LaCoGe2 (Cmcm) by DFT (PBEsol) => average volume per atom 18.7 Å^3/atom